DFT (PBE) predicts that AlGaIn₃Sb₅ (P1) (P1 ordered phase, 40% dissimilar pairs) has a formation enthalpy of -0.13 eV atom⁻¹.

PBEsol+D3(BJ) predicts that In₃PAs₂ (C222) (remark: doubtful: it includes the strain energy of another functional's geometry) has a formation enthalpy of -0.13 eV atom⁻¹.

DFT (PBE) gives Hg2Zn6S7Se (P3m1) a formation enthalpy of -0.62 eV atom⁻¹.

PET-OMat-S (machine-learned potential) predicts that In2Ga2As3Bi (P3m1) has a formation enthalpy of -0.12 eV atom⁻¹.

DFT-LDA gives AuAsO₂ (R3̄m) a formation enthalpy of -0.63 eV atom⁻¹.

DFT (PBE) predicts that IrNi3Si4 (Pm) has a formation enthalpy of -0.55 eV atom⁻¹.

vdW-DF-cx gives Ni₉Fe₂Mn (Cmmm) (remark: doubtful: it includes the strain energy of another functional's geometry) a formation enthalpy of -0.08 eV atom⁻¹.

DFT (PBE) gives SnRuBa₂O₆ (Fm3̄m) (remark: doubtful: it includes the strain energy of another functional's geometry) a formation enthalpy of -1.84 eV atom⁻¹.

r2SCAN meta-GGA gives SbVS₄ (P6̄m2) (remark: doubtful: it includes the strain energy of another functional's geometry) a formation enthalpy of -0.38 eV atom⁻¹.

SevenNet-0 (machine-learned potential) gives TaLuO₄ (P2/c) a formation enthalpy of -3.34 eV atom⁻¹.

PET-OMat-S (machine-learned potential) predicts that Nb₃Si₄As₂ (C222) has a formation enthalpy of -0.42 eV atom⁻¹.

DFT (PBE) predicts that ZnSiO₃ (Ibam) (starting from the Ibam structure) has a formation enthalpy of -2.22 eV atom⁻¹. Experimentally, ZnSiO3 (phase not stated) has a formation enthalpy of -306.95 kcal/mol (298 K).

DFT (PBEsol) gives Pt₂Co₃Fe₃ (Pmmm) a formation enthalpy of -0.09 eV atom⁻¹.

DFT (PBEsol) predicts that ZnHgMg₂O₄ (I4mm) (remark: doubtful: it includes the strain energy of another functional's geometry) has a formation enthalpy of -1.59 eV atom⁻¹.

DFT (PBEsol) gives AlGaSc₂Se₆ (R3) a formation enthalpy of -1.13 eV atom⁻¹.

DFT (PBEsol) gives HfSiO₄ (Pmn2₁) a formation enthalpy of -3.07 eV atom⁻¹. In the lab, HfSiO4 (hafnon (zircon structure), I41/amd) shows a formation enthalpy of -2050.6 kJ/mol (298 K, drop solution calorimetry).